Calculated properties

DLPNO-CCSD(T)/CBS//B3LYP-D4 plus ωB97M-V/SMD solvation gives Si–Si bond scission in SiH<sub>2</sub>(SiH<sub>3</sub>)-SiH<sub>3</sub> (Si cluster model) by aqueous F⁻ in the presence of NH<sub>4</sub>⁺ (with 3 extra water molecules treated explicitly, 1 mol L⁻¹ preassembled etchant, via an associative pathway) (remark: this method missed its lab check) a Gibbs energy barrier at 25 °C (largest rise from the reactants or any minimum reached first) of 123.6 kJ/mol and a log10 of the Eyring rate per bond in s⁻¹ (25 °C, 1 mol/L of preassociated etchant) of -8.9. PBE0-D3(BJ)/SMD//B3LYP-D4 gives the aqueous cleavage of the Si-Cl bond of Si(SiH3)3-Cl (a cluster model of silicon after a halogen's etch) by water (helped by F⁻) (3 further explicit waters, etchant at 1 mol/L, direct path with no adduct) (remark: this method missed its lab check; rough, as its top isn't a saddle) a Gibbs energy barrier at 25 °C (largest rise from the reactants or any minimum reached first, even off the path) of 57.8 kJ/mol and a log10 of the Eyring rate per bond in s⁻¹ (25 °C, 1 mol/L of etchant) of 2.7. LC-ωPBE-D3(BJ)/SMD//B3LYP-D4 predicts that the breaking of the Ge-Si bond in a cluster model of SiGe, Ge(OH)<sub>2</sub>F-SiH<sub>3</sub>, on reaction with HF in the aqueous phase (microsolvated by 3 extra waters, 1 mol/L etchant, associative route) (remark: this method missed its lab check; ωB97M-V's barriers for Ge and SiGe are far above those from measured etch rates) has a Gibbs energy barrier at 25 °C (largest rise from the reactants or any minimum reached first) of 196.1 kJ/mol and a log10 of the Eyring rate per bond in s⁻¹ (25 °C, 1 mol/L of etchant) of -21.6. ωB97M-V/SMD//B3LYP-D4 gives aqueous Si–C hydrolysis by H2O in SiC or SiCO modeled as a Si(OH)F<sub>2</sub>-CH<sub>2</sub>SiH<sub>3</sub> cluster (extra explicit H2O: 3, medium: pure water, path: associative, not the lowest found) (remark: this method missed its lab check) a Gibbs energy barrier at 25 °C (largest rise from the reactants or any minimum reached first) of 162.4 kJ/mol. r²SCAN-D4/SMD//B3LYP-D4 predicts that the breaking of the In-P bond in a cluster model of InP, In(OH)<sub>2</sub>(H<sub>2</sub>O)-PH<sub>2</sub>, on reaction with HF in the aqueous phase (no further explicit waters, etchant at 1 mol/L, an alternative to the lowest path found, a path on which the metal first binds the new group) (remark: this method missed its lab check; the metal has fewer neighbors than in many solids, so may react far more easily than its film; the metal may hold too few waters; ωB97M-V's barriers on metals are below measured ones) has a Gibbs energy barrier at 25 °C (largest rise from the reactants or any minimum reached first) of 89.1 kJ/mol. DLPNO-CCSD(T)/CBS//B3LYP-D4 plus ωB97M-V/SMD solvation gives the aqueous-phase Si-H cleavage reaction between HCl and the Si(SiH<sub>3</sub>)<sub>3</sub>-H cluster representing silicon (adduct-free direct pathway, 1 M etchant as a preformed complex, 3 added explicit waters) (remark: this method missed its lab check) a Gibbs energy barrier at 25 °C (largest rise from the reactants or any minimum reached first) of 107.1 kJ/mol and a log10 of the Eyring rate per bond in s⁻¹ (25 °C, 1 mol/L of preassociated etchant) of -6.0. r²SCAN-D4/SMD//B3LYP-D4 gives the aqueous oxidation of the In-P bond of InCl2(H2O)-PH2 (a cluster model of InP) by Br2 (3 further explicit waters, etchant at 1 mol/L, multistep oxidation) (remark: this method missed its lab check; rough, as its top isn't a saddle; the metal has fewer neighbors than in many solids, so may react far more easily than its film; the metal may hold too few waters; ωB97M-V's barriers on metals are below measured ones) a Gibbs energy barrier at 25 °C (largest rise from the reactants or any minimum reached first) of 27.8 kJ/mol and a log10 of the Eyring rate per bond in s⁻¹ (25 °C, 1 mol/L of etchant) of 7.9. ωB97M-V/SMD//B3LYP-D4 gives the aqueous cleavage of the Si-N bond of Si(NH2)3-N(CH3)2 (a cluster model of SiCN) by H3PO4 (3 further explicit waters, etchant at 1 mol/L, an alternative to the lowest path found, associative path) (remark: this method missed its lab check; ωB97M-V's Si-N barriers are far below those from measured etch rates) a Gibbs energy barrier at 25 °C (largest rise from the reactants or any minimum reached first) of 49.4 kJ/mol. r²SCAN-D4/SMD//B3LYP-D4 gives aqueous Si–Si hydrolysis of the silicon model cluster SiH<sub>2</sub>F–SiH<sub>3</sub> (extra explicit H2O: 3, medium: pure water, path: associative, not the lowest found) (remark: this method missed its lab check) a Gibbs energy barrier at 25 °C (largest rise from the reactants or any minimum reached first) of 90.4 kJ/mol. r²SCAN-D4/SMD//B3LYP-D4 predicts that the aqueous cleavage of the Si-N bond of Si(SiH3)(NH2)2-NHSiH3 (a cluster model of silicon-rich nitride) by H3PO4 (3 extra explicit H2O, [etchant] = 1 M, associative alternative to the lowest pathway found) (remark: this method missed its lab check; rough, as a constrained structure stands in for a saddle; ωB97M-V's Si-N barriers are far below those from measured etch rates) has a Gibbs energy barrier at 25 °C (largest rise from the reactants or any minimum reached first) of 59.0 kJ/mol. LC-ωPBE-D3(BJ)/SMD//B3LYP-D4 gives the aqueous cleavage of the Si-N bond of Si(NH2)3-N(CH3)2 (a cluster model of SiCN) by water (3 further explicit waters, in pure water, associative path) (remark: this method missed its lab check; ωB97M-V's Si-N barriers are far below those from measured etch rates) a Gibbs energy barrier at 25 °C (largest rise from the reactants or any minimum reached first) of 50.9 kJ/mol and a log10 of the Eyring rate per bond in s⁻¹ (25 °C, in pure water) of 3.9. ωB97M-V/C-PCM//B3LYP-D4 gives the aqueous cleavage of the Ga-O bond of Ga(OH)2(H2O)-OSi(OH)3 (a cluster model of a silicate of Ga) by HCl (3 further explicit waters, etchant at 1 mol/L, its parts already together, a path on which the metal first binds the new group) (remark: this method missed its lab check; the metal has fewer neighbors than in many solids, so may react far more easily than its film; the metal may hold too few waters; ωB97M-V's barriers on metals are below measured ones; forms with a further bridge, which can be much lower, were left out) a Gibbs energy barrier at 25 °C (largest rise from the reactants or any minimum reached first) of 29.8 kJ/mol and a log10 of the Eyring rate per bond in s⁻¹ (25 °C, 1 mol/L of preassociated etchant) of 7.6. ωB97M-V/C-PCM//B3LYP-D4 predicts that the Si–N bond-breaking reaction of water, assisted by H<sub>3</sub>PO<sub>4</sub>, with the SiF-NH corner unit of a silicon nitride model cage (Si<sub>4</sub>(NH)<sub>6</sub>, remaining corners bearing H) in aqueous medium (microsolvated by 3 extra waters, 1 mol/L etchant, associative route) (remark: this method missed its lab check; ωB97M-V's Si-N barriers are far below those from measured etch rates) has a Gibbs energy barrier at 25 °C (largest rise from the reactants or any minimum reached first) of 33.7 kJ/mol and a log10 of the Eyring rate per bond in s⁻¹ (25 °C, 1 mol/L of etchant) of 6.9. PBE0-D3(BJ)/SMD//B3LYP-D4 gives the aqueous cleavage of the Ge-Si bond of GeH(GeH3)(SiH3)-SiH3 (a cluster model of SiGe) by HF (3 further explicit waters, etchant at 1 mol/L, direct path with no adduct) (remark: this method missed its lab check; ωB97M-V's barriers for Ge and SiGe are far above those from measured etch rates) a Gibbs energy barrier at 25 °C (largest rise from the reactants or any minimum reached first) of 179.6 kJ/mol and a log10 of the Eyring rate per bond in s⁻¹ (25 °C, 1 mol/L of etchant) of -18.7. PBE0-D3(BJ)/SMD//B3LYP-D4 predicts that HO<sub>2</sub>⁻-induced Ta–O scission in TaO(OH)<sub>2</sub>-OTaO(OH)<sub>2</sub> (a cluster mimicking Ta<sub>2</sub>O<sub>5</sub>) in aqueous medium via a pathway that preserves the reagent's O–O bond (3 extra explicit H2O, [etchant] = 1 M, incoming ligand coordinates to the metal first) (remark: this method missed its lab check; rough, as its top isn't a saddle; the metal has fewer neighbors than in many solids, so may react far more easily than its film; the metal may hold too few waters; ωB97M-V's barriers on metals are below measured ones; forms with a further bridge, which can be much lower, were left out) has a Gibbs energy barrier at 25 °C (largest rise from the reactants or any minimum reached first, even off the path) of 64.4 kJ/mol and a log10 of the Eyring rate per bond in s⁻¹ (25 °C, 1 mol/L of etchant) of 1.5. PBE0-D3(BJ)/SMD//B3LYP-D4 gives In-O bond breaking by OH⁻(aq) in In<sub>2</sub>O<sub>3</sub> modeled as an In(OH)<sub>2</sub>(H<sub>2</sub>O)-OIn(OH)<sub>2</sub>(H<sub>2</sub>O) cluster (with 3 extra water molecules treated explicitly, 1 mol L⁻¹ etchant, via hydrolysis) (remark: this method missed its lab check; the metal has fewer neighbors than in many solids, so may react far more easily than its film; the metal may hold too few waters; ωB97M-V's barriers on metals are below measured ones; forms with a further bridge, which can be much lower, were left out) a Gibbs energy barrier at 25 °C (largest rise from the reactants or any minimum reached first) of 21.2 kJ/mol and a log10 of the Eyring rate per bond in s⁻¹ (25 °C, 1 mol/L of etchant) of 9.1. ωB97M-V/C-PCM//B3LYP-D4 gives the cleavage of the Si–Br bond by water, assisted by HF, in the SiH<sub>2</sub>(SiH<sub>3</sub>)–Br cluster model of halogen-etched silicon in aqueous solution (3 added explicit waters, c(etchant) = 1 mol/L, direct no-adduct path instead of the lowest path located) (remark: this method missed its lab check; rough, as a constrained structure stands in for a saddle) a Gibbs energy barrier at 25 °C (largest rise from the reactants or any minimum reached first) of 43.9 kJ/mol. ωB97M-V/C-PCM//B3LYP-D4 predicts that the aqueous cleavage of the Hf-O bond of Hf(OH)3-OZr(OH)3 (a cluster model of doped or mixed HfO2) by acid hydrolysis with H3O⁺ (with 3 extra water molecules treated explicitly, 1 mol L⁻¹ etchant, via hydrolysis) (remark: this method missed its lab check; the metal has fewer neighbors than in many solids, so may react far more easily than its film; the metal may hold too few waters; ωB97M-V's barriers on metals are below measured ones; forms with a further bridge, which can be much lower, were left out) has a Gibbs energy barrier at 25 °C (largest rise from the reactants or any minimum reached first) of 88.9 kJ/mol and a log10 of the Eyring rate per bond in s⁻¹ (25 °C, 1 mol/L of etchant) of -2.8. LC-ωPBE-D3(BJ)/SMD//B3LYP-D4 gives the aqueous Si(SiH<sub>3</sub>)<sub>3</sub>-H + HF<sub>2</sub>⁻ reaction (Si-H cleavage, Si cluster model) (microsolvated by 3 extra waters, 1 mol/L etchant, associative route) (remark: this method missed its lab check) a Gibbs energy barrier at 25 °C (largest rise from the reactants or any minimum reached first) of 89.1 kJ/mol and a log10 of the Eyring rate per bond in s⁻¹ (25 °C, 1 mol/L of etchant) of -2.8. PBE0-D3(BJ)/SMD//B3LYP-D4 predicts that peracetic acid oxidation of the Ge–Ge bond of the Ge model cluster GeH<sub>2</sub>(GeH<sub>3</sub>)–GeH<sub>3</sub> in water (3 extra explicit waters, c(etchant) = 1 mol/L, oxidation in one step) (remark: this method missed its lab check; B3LYP-D4 and ωB97M-V disagree, so the saddle may be misplaced; ωB97M-V's barriers for Ge and SiGe are far above those from measured etch rates) has a Gibbs energy barrier at 25 °C (largest rise from the reactants or any minimum reached first) of 134.3 kJ/mol and a log10 of the Eyring rate per bond in s⁻¹ (25 °C, 1 mol/L of etchant) of -10.7. r²SCAN-D4/SMD//B3LYP-D4 predicts that the aqueous cleavage of the Si-O bond of Si(OH)3-OSi(OH)3 (a cluster model of SiO2) by HF2⁻ (4 further explicit waters, etchant at 1 mol/L, an alternative to the lowest path found, associative path) (remark: this method missed its lab check) has a Gibbs energy barrier at 25 °C (largest rise from the reactants or any minimum reached first) of 43.9 kJ/mol. r²SCAN-D4/SMD//B3LYP-D4 predicts that the aqueous cleavage of the Si-O bond of Si(SiH3)3-OH (a cluster model of silicon) by HF2⁻ (microsolvated by 3 extra waters, 1 mol/L etchant, associative route) (remark: this method missed its lab check) has a Gibbs energy barrier at 25 °C (largest rise from the reactants or any minimum reached first) of 49.7 kJ/mol and a log10 of the Eyring rate per bond in s⁻¹ (25 °C, 1 mol/L of etchant) of 4.1. r²SCAN-D4/SMD//B3LYP-D4 gives the combined attack of HF and H<sub>3</sub>O⁺ on a B(OH)<sub>2</sub>-OB(OH)<sub>2</sub> cluster representing B<sub>2</sub>O<sub>3</sub> with B–O bond rupture in aqueous medium (3 additional explicit water molecules, 1 M preassociated etchant, alternative associative pathway, not the lowest path found) (remark: this method missed its lab check) a Gibbs energy barrier at 25 °C (largest rise from the reactants or any minimum reached first) of 45.4 kJ/mol. ωB97M-V/SMD//B3LYP-D4 gives the Si-N bond-breaking reaction in wet etching of silicon nitride by aqueous F⁻ (cluster model Si(OH)<sub>3</sub>-NH<sub>2</sub>) (microsolvated by 2 extra waters, 1 mol/L etchant, associative route) (remark: this method missed its lab check; ωB97M-V's Si-N barriers are far below those from measured etch rates) a Gibbs energy barrier at 25 °C (largest rise from the reactants or any minimum reached first) of 33.9 kJ/mol, a log10 of the Eyring rate per bond in s⁻¹ (25 °C, 1 mol/L of etchant) of 6.9 and a log10 of the second-order Eyring rate constant per bond in L mol⁻¹ s⁻¹ (25 °C, dilute limit) of 6.9. PBE0-D3(BJ)/SMD//B3LYP-D4 gives the aqueous oxidation of the Si-C bond of SiF3-CH3 (a cluster model of a low-k organosilicate) by H2SO5 (3 further explicit waters, etchant at 1 mol/L, its parts already together, multistep oxidation) (remark: this method missed its lab check; B3LYP-D4 and ωB97M-V disagree, so the saddle may be misplaced) a Gibbs energy barrier at 25 °C (largest rise from the reactants or any minimum reached first) of 135.2 kJ/mol and a log10 of the Eyring rate per bond in s⁻¹ (25 °C, 1 mol/L of preassociated etchant) of -10.9. r²SCAN-D4/SMD//B3LYP-D4 predicts that the aqueous cleavage of the Si-O bond of Si(CH3)3-OSi(OH)3 (a cluster model of a silylated oxide or low-k film) by H3PO4 (3 further explicit waters, etchant at 1 mol/L, direct path with no adduct) (remark: this method missed its lab check) has a Gibbs energy barrier at 25 °C (largest rise from the reactants or any minimum reached first) of 102.5 kJ/mol and a log10 of the Eyring rate per bond in s⁻¹ (25 °C, 1 mol/L of etchant) of -5.2. DLPNO-CCSD(T)/CBS//B3LYP-D4 plus ωB97M-V/SMD solvation gives H<sub>3</sub>O⁺-promoted hydrolysis of the Si–F bond of SiH<sub>3</sub>-F in aqueous acid (microsolvated by 3 extra waters, 1 mol/L etchant, associative route) (remark: this method missed its lab check; probably too high, as the hydronium must stay beside the bond) a Gibbs energy barrier at 25 °C (largest rise from the reactants or any minimum reached first) of 79.7 kJ/mol and a log10 of the Eyring rate per bond in s⁻¹ (25 °C, 1 mol/L of etchant) of -1.2. ωB97M-V/SMD//B3LYP-D4 predicts that aqueous acid attack by H<sub>3</sub>O⁺ on cluster-modeled HfO<sub>2</sub> (Hf(OH)<sub>3</sub>-OHf(OH)<sub>3</sub>) with hydrolytic Hf-O bond rupture (no further explicit waters, etchant at 1 mol/L, hydrolysis) (remark: this method missed its lab check; the metal has fewer neighbors than in many solids, so may react far more easily than its film; the metal may hold too few waters; with so few waters the separated reactants lie too high, so the etchant seems too reactive; ωB97M-V's barriers on metals are below measured ones; forms with a further bridge, which can be much lower, were left out) has a Gibbs energy barrier at 25 °C (largest rise from the reactants or any minimum reached first) of 67.0 kJ/mol and a log10 of the Eyring rate per bond in s⁻¹ (25 °C, 1 mol/L of etchant) of 1.1. ωB97M-V/C-PCM//B3LYP-D4 predicts that Si-O bond breaking (Sn silicate cluster: Si(OH)<sub>3</sub>-OSn(OH)<sub>3</sub>, etchant: HF, solvent: water) (3 extra explicit H2O, [etchant] = 1 M, associative alternative to the lowest pathway found) (remark: this method missed its lab check; the metal has fewer neighbors than in many solids, so may react far more easily than its film; the metal may hold too few waters; forms with a further bridge, which can be much lower, were left out) has a Gibbs energy barrier at 25 °C (largest rise from the reactants or any minimum reached first) of 59.8 kJ/mol. LC-ωPBE-D3(BJ)/SMD//B3LYP-D4 predicts that the Si-O bond-breaking reaction between the SiON model cluster Si(NH<sub>2</sub>)<sub>2</sub>(OH)-OSiH<sub>3</sub> and water in aqueous solution (extra explicit H2O: 3, medium: pure water, path: associative, not the lowest found) (remark: this method missed its lab check) has a Gibbs energy barrier at 25 °C (largest rise from the reactants or any minimum reached first) of 75.1 kJ/mol. ωB97M-V/C-PCM//B3LYP-D4 gives Y–O bond cleavage by F⁻ in the yttrium silicate cluster model Y(OH)<sub>2</sub>(H<sub>2</sub>O)-OSi(OH)<sub>3</sub> in aqueous solution (alternative path (not the lowest found) with the incoming ligand adding to the metal first, 3 extra explicit waters, 1 M etchant) (remark: this method missed its lab check; the metal has fewer neighbors than in many solids, so may react far more easily than its film; the metal may hold too few waters; ωB97M-V's barriers on metals are below measured ones; forms with a further bridge, which can be much lower, were left out) a Gibbs energy barrier at 25 °C (largest rise from the reactants or any minimum reached first) of 62.2 kJ/mol. PBE0-D3(BJ)/SMD//B3LYP-D4 predicts that H<sub>3</sub>PO<sub>4</sub>-mediated Si–N bond hydrolysis in Si(OH)<sub>3</sub>–NHBH<sub>2</sub> (SiBN cluster model) in water (1 M etchant, +3 explicit H2O, direct reaction, no adduct formed) (remark: this method missed its lab check; ωB97M-V's Si-N barriers are far below those from measured etch rates) has a Gibbs energy barrier at 25 °C (largest rise from the reactants or any minimum reached first) of 96.9 kJ/mol and a log10 of the Eyring rate per bond in s⁻¹ (25 °C, 1 mol/L of etchant) of -4.2.